| Compound | System | Functional | Remark | Φ<sub>coated</sub> − Φ<sub>uncoated</sub> [eV] |
|---|---|---|---|---|
| bare Cu(100) | ordered monolayer of the alkyne C6H10 (R-C≡CH → RCC* + ½ H2, R = butyl), 5.26 molecules per nm², 2 per cell | r²SCAN+rVV10 on rev-vdW-DF2 geometries | this kind of calculation missed its lab check; such changes were mostly too negative | -1.99 |